{"formula": "CuAu-type InGaAs2", "case": "(1 1 2) slab, terminated by As over InGa", "xc": "r²SCAN+rVV10", "outward relaxation of surface As atoms relative to the slab center [Å]": 0.26}
{"formula": "palladium germanide (Pd5Ge)", "sg": "C2/m", "case": "(0 2 3) slab, terminated by PdGe over 8 Pd", "xc": "r2SCAN meta-GGA", "outward relaxation of surface Ge atoms relative to the slab center [Å]": -0.33, "outward relaxation of surface Pd atoms relative to the slab center [Å]": -0.11}
{"formula": "Sr2PO3N", "sg": "Pnma", "case": "(0 0 1) slab, terminated by Sr over 2 O", "xc": "r2SCAN meta-GGA", "outward relaxation of surface Sr atoms relative to the slab center [Å]": -0.18}
{"formula": "Rh-Au-Sn compound Rh2AuSn4", "sg": "R-3m", "case": "(0001) slab, terminated by Sn over Rh", "xc": "r2SCAN meta-GGA", "outward relaxation of surface Sn atoms relative to the slab center [Å]": -0.13}
{"formula": "In2Se3", "sg": "Cc", "case": "(010) surface, ending in InSe2 over Se", "xc": "r²SCAN+rVV10", "outward relaxation of surface In atoms relative to the slab center [Å]": -0.41}
{"formula": "Cu2NiMn3O8", "sg": "R-3m", "case": "(10-11) surface, ending in half a plane of Mn over Cu", "xc": "r2SCAN meta-GGA", "outward relaxation of surface Mn atoms relative to the slab center [Å]": -0.09}
{"formula": "MnCo", "sg": "Pm-3m", "case": "(110) surface, ending in MnCo over MnCo", "xc": "r2SCAN meta-GGA", "outward relaxation of surface Mn atoms relative to the slab center [Å]": -0.05, "outward relaxation of surface Co atoms relative to the slab center [Å]": 0.07}
{"formula": "manganese platinum sulfide (MnPtS4)", "sg": "C2/m", "case": "(1 0 0) slab, terminated by 2 S over MnPt", "xc": "r²SCAN+rVV10", "outward relaxation of surface S atoms relative to the slab center [Å]": 0.02}
{"formula": "TiVO4", "sg": "C2/m", "case": "(001) surface, ending in O over VO", "xc": "r²SCAN+U", "outward relaxation of surface O atoms relative to the slab center [Å]": 0.06}
{"formula": "barium tin sulfide (Ba2SnS4)", "sg": "Ama2", "case": "(1 0 0) slab, terminated by a half-occupied layer of Ba over S", "xc": "r²SCAN+rVV10", "outward relaxation of surface Ba atoms relative to the slab center [Å]": -0.28}
{"formula": "calcium zinc oxide (CaZnO2)", "sg": "Pna21", "case": "(0 1 0) slab, terminated by O over CaZn, O, O and CaZnO", "xc": "r2SCAN meta-GGA", "outward relaxation of surface O atoms relative to the slab center [Å]": -0.02}
{"formula": "Sr-Pd-Cu compound SrPd2Cu3", "sg": "P6/mmm", "case": "(10-11) slab, terminated by a half-occupied layer of Cu over Pd", "xc": "r2SCAN meta-GGA", "outward relaxation of surface Cu atoms relative to the slab center [Å]": -0.20}